At the r2SCAN level, WCrB₂ (space group I4₁md, No. 109) shows a length of lattice vector a of 3.026 angstrom, a lattice parameter c of 16.32 angstrom, a ρ_calc of 11.45 g/cm3, a nearest-neighbor distance averaged over all atoms of 2.031 angstrom and a shortest interatomic contact of 1.820 angstrom.
At the r2SCAN level, Lu substituting for Y (14-fold site) in Y5Ir3 (space group P63/mcm) (1 in 20) shows a length of lattice vector a of 8.301 angstrom, a lattice parameter c of 6.242 angstrom, a mean distance between the dopant and its 14 nearest neighbours of 3.199 angstrom and a relative change in volume per atom of -0.406 %.
According to r2SCAN, the (100) surface of ZrGaSe (space group P4/nmm) (9.1 Å film) has a surface formation energy of 1.45 J/m².
According to PET-MAD-S 1.6 (machine-learned potential), MgSc2B6 (space group P6/mmm) has a cell volume per atom of 9.9 A^3/atom.
At the HSE06 level, the point defect I_Se (site 1 of 3) in Hg₅ZnS₃Se₃ (space group P3m1, No. 156) (1 out of 9) (remark: doubtful) shows a substitutional energy of 0.40 eV.
According to HSE06, a neutral Sc interstitial in Sc8RuCu2 (space group P-1) (33-atom cell, from the pure elements) (remark: doubtful: it includes the strain energy of another functional's geometry) has a defect formation energy of 3.44 eV.
According to SevenNet-l3i5 (machine-learned potential), ordered Pd₄Te₀.₅S₀.₅ (space group P4̄, No. 81) has a formation energy from the elements of -0.17 eV/atom.
At the DD-r²SCANH level, the point defect Sb_S (next to 1 Mg and 3 Zn) in MgZn₂S₃ (space group Pmn2₁, No. 31) (1 out of 12) (remark: doubtful) shows a net μ_spin per cell of 0.499 μ_B and a largest on-site spin moment of 0.245 μ_B.
According to r2SCAN, Nb substituting for Zr in Zr2RuPt3Si4 (space group P-4m2) (1 in 8) has a substitutional energy of 1.56 eV.
According to r2SCAN, RuNi4 (space group I4/m) has a length of lattice vector a of 5.608 angstrom and a lattice parameter c of 3.510 angstrom.
According to HSE06@PBE, the (110) surface of antifluorite Li2S (space group Fm-3m) (8.0 Å film) has a calculated bandgap of 4.50 eV.
According to r²SCAN+rVV10, the (101) face of V₄MoMn₅ (space group P4/mmm, No. 123) (thickness t = 11.2 Å) has a calculated bandgap of 0.00 eV.